DFT results

AgSe2Y (space group P-421m, tetragonal), (001)-oriented surface, slab thickness = 4.3 Å / TASK / EA 2.5 eV
Mo4S5Se2Te (space group Pm, monoclinic), sheet, layer count 3 / HSE06+D3 (remark: doubtful) / EA 3.5 eV
ordered RbCl0.8I0.2 (space group C2/m, monoclinic), (100)-oriented surface, slab thickness = 20.5 Å / HSE12s / EA 0.9 eV
Rb2SnSrTe4 (space group I-42m, tetragonal), (001)-oriented surface, slab thickness = 8.0 Å / r2SCAN meta-GGA / EA 4.1 eV
BaBi2Mg2 (space group I4/mmm, tetragonal), (101)-oriented surface, slab thickness = 8.8 Å / DFT (PBEsol) / EA 3.6 eV
MgLa2HfO6 (space group R-3), (11-20) surface, 5.7 Å film / r2SCAN meta-GGA / EA 1.7 eV
F8MgO2V2, neutral point defect v_F (site 2 of 3) in a sheet, 26-atom simulation cell / LDA+U (remark: doubtful) / EA 7.0 eV
HfO5Y2 (space group Cmcm, orthorhombic), (001)-oriented surface, slab thickness = 5.4 Å / r2SCAN meta-GGA / EA 1.1 eV
CeCs2I6 (space group Fm-3m, cubic), (111)-oriented surface, slab thickness = 20.3 Å / DFT (PBEsol) / EA 4.9 eV
As2La (space group P21/c, monoclinic), (001)-oriented surface, slab thickness = 10.2 Å / DFT (PBEsol) / EA 3.3 eV
Hf2ZrS4Se2, sheet / DFT-LDA / EA 5.4 eV
MoS6Te4W4, sheet / DFT-LDA (remark: doubtful) / EA 3.9 eV